{"formula": "NbWGe2Si2", "sg": "P4mm", "xc": "r2SCAN meta-GGA", "a-axis lattice constant [angstrom]": 3.292, "unit-cell edge length c [angstrom]": 8.197}
{"formula": "WZnAl2", "sg": "I-4m2", "case": "zirconium replacing tungsten, substituted fraction x = 1/9", "xc": "r2SCAN meta-GGA", "substitution energy E_sub [eV]": -0.4}
{"formula": "IrNi2", "sg": "I4/mmm", "case": "(001) surface, slab thickness = 10.3 Å", "xc": "DFT (PBEsol)", "density of states within about 0.2 eV of the Fermi energy [states/eV per atom]": 1.740}
{"formula": "Hf4C2SiGe", "sg": "P-6m2", "xc": "DFT (PBEsol)", "heat of formation [eV/atom]": -0.9}
{"formula": "Mo4Al3", "sg": "I4/mmm", "case": "lead replacing aluminum (next to 8 Al and 6 Mo), substituted fraction x = 1/15", "xc": "HSE06 hybrid DFT", "substitution energy E_sub [eV]": 2.0}
{"formula": "Zr4RuPd", "sg": "P4/mmm", "case": "neutral zirconium vacancy (13-fold site), 24-site supercell", "xc": "HSE06 hybrid DFT", "density of states within about 0.4 eV of the Fermi energy [states/eV per atom]": 0.759}
{"formula": "Rh2Cd5", "sg": "Pbam", "case": "neutral Rh vacancy, 28-atom cell, Rh-rich", "xc": "r2SCAN+SOC", "remark": "doubtful: it includes the strain energy of another functional's geometry", "E_f [eV]": 1.0}
{"formula": "antiperovskite La3AlN", "sg": "Pm-3m", "case": "Ge substituting for Al, 1 in 8", "xc": "r2SCAN meta-GGA", "density of states within about 0.4 eV of the Fermi energy [states/eV per atom]": 0.506}
{"formula": "Y3Ag2In", "sg": "P4/mmm", "case": "(110) surface, slab thickness = 10.2 Å", "xc": "HSE03", "work function φ [eV]": 3.5}
{"formula": "TiMo4", "sg": "R-3m", "case": "(0001) surface, 4.5 Å film", "xc": "HLE17", "density of states within about 0.2 eV of the Fermi energy [states/eV per atom]": 1.334}
{"formula": "Y2Se2Te", "sg": "Immm", "case": "(100) surface, slab thickness = 8.4 Å", "xc": "SCAN+rVV10", "conduction band minimum below the vacuum level [eV]": 3.3}
{"formula": "Sr2Ni9Ga", "sg": "Cmmm", "case": "Sn substituting for Ga, 1 in 4", "xc": "DFT (PBEsol)", "substitution energy E_sub [eV]": 0.3}
{"formula": "Fe4RhPt", "sg": "F-43m", "xc": "LDA (VWN)", "density of states within about 0.4 eV of the Fermi energy [states/eV per atom]": 1.188, "spin polarization ratio near the Fermi energy [%]": 23.79, "maximum site-projected spin moment [Bohr magnetons]": 2.273}
{"formula": "Sc3URe8", "sg": "P3m1", "case": "neutral rhenium antisite on the scandium site (next to 12 Re, 1 Sc and 3 U), relative to the pure elements, supercell of 36 atoms", "xc": "DFT (PBEsol)", "E_f [eV]": 2.1}
{"formula": "Zr5Pb3Te", "sg": "P63/mcm", "case": "neutral lead vacancy, 36-site supercell", "xc": "r2SCAN meta-GGA", "average nearest-neighbor outward relaxation at the defect site [angstrom]": -0.034, "maximum host-atom displacement Δr_max [angstrom]": 0.263}
{"formula": "MgCd2Se3", "sg": "P-3m1", "case": "(10-10) surface, 10.3 Å film", "xc": "HSE06 hybrid DFT", "nearest-neighbor distance averaged over all atoms [angstrom]": 2.610, "vertical distance between the film's topmost and bottommost nuclei [angstrom]": 8.984, "shortest interatomic distance d_min [angstrom]": 2.534}
{"formula": "MgZnGa2Al2O8", "sg": "Imm2", "xc": "SevenNet-0 (machine-learned potential)", "Debye temperature (elastic) [K]": 614.0}
{"formula": "FeAlGe", "sg": "P42/mmc", "xc": "r2SCAN+rVV10", "density of states within about 0.4 eV of the Fermi energy [states/eV per atom]": 0.600}
{"formula": "La2Pd6SnGe", "sg": "C2/m", "xc": "PET-MAD-S 1.6 (machine-learned potential)", "volume [Å³ per atom]": 21}
{"formula": "Mg4ZnIn5", "sg": "P4/mmm", "case": "(110) surface, 6.7 Å film", "xc": "DFT (PBEsol)", "work function φ [eV]": 3.9}
{"formula": "Ca2Cu2Sn", "sg": "C2/c", "case": "(010) surface, slab thickness = 5.6 Å", "xc": "HSE06 hybrid DFT", "work function φ [eV]": 2.7}
{"formula": "Zr4NiCu", "sg": "I422", "case": "(100) surface, slab thickness = 9.8 Å", "xc": "HISS", "density of states within about 0.2 eV of the Fermi energy [states/eV per atom]": 0.893}
{"formula": "CdZn2Se2Te", "sg": "P3m1", "case": "(11-20) surface, slab thickness = 4.2 Å", "xc": "rev-vdW-DF2", "conduction band minimum below the vacuum level [eV]": 3.4}
{"formula": "Cu3Al", "sg": "I4/mmm", "case": "palladium replacing copper (site 2 of 2), Pd doping level: 4.17%", "xc": "HSE03", "density of states within about 0.4 eV of the Fermi energy [states/eV per atom]": 0.239}
{"formula": "Pd6Ag2B", "sg": "Fm-3m", "case": "(111) surface, 4.6 Å film", "xc": "DFT (PBEsol)", "remark": "doubtful", "density of states within about 0.2 eV of the Fermi energy [states/eV per atom]": 0.547}
{"formula": "Ba6Au3As2P", "sg": "Immm", "xc": "r2SCAN meta-GGA", "bulk modulus B0 [GPa]": 40}
{"formula": "LaPd2Ga", "sg": "R-3m", "case": "(11-20) surface, slab thickness = 4.4 Å", "xc": "HSE06 hybrid DFT", "density of states within about 0.2 eV of the Fermi energy [states/eV per atom]": 0.308}
{"formula": "Mg3Ni2In2", "sg": "R-3m", "xc": "PET-OMat-S (machine-learned potential)", "stiffness matrix element C44 [GPa]": 24.42, "Poisson's ratio (Hill)": 0.323, "vL (polycrystal) [km/s]": 4.282, "transverse elastic wave velocity in the polycrystal [km/s]": 2.192, "Debye temperature (elastic) [K]": 279.1}
{"formula": "Sr3Ta2O7", "sg": "I4/mmm", "case": "niobium replacing tantalum, substituted fraction x = 1/4", "xc": "HSE06 hybrid DFT", "substitution energy E_sub [eV]": 0.0}
{"formula": "InGa3TeSe3", "sg": "P3m1", "xc": "r2SCAN+D3(BJ)", "calculated largest spacing between adjacent energy levels near the Fermi level [eV]": 0.855, "calculated gap between the highest occupied and lowest unoccupied levels [eV]": 0.855}
{"formula": "Sc5Ga2Si", "sg": "Fmmm", "case": "neutral gallium antisite on the silicon site, relative to the pure elements, supercell of 32 atoms", "xc": "HSE06 hybrid DFT", "remark": "doubtful: it includes the strain energy of another functional's geometry", "E_f [eV]": 0.3}
{"formula": "ScZr2Au6", "sg": "C2/m", "case": "(010) surface, slab thickness = 15.3 Å", "xc": "DFT (PBEsol)", "density of states within about 0.2 eV of the Fermi energy [states/eV per atom]": 0.457}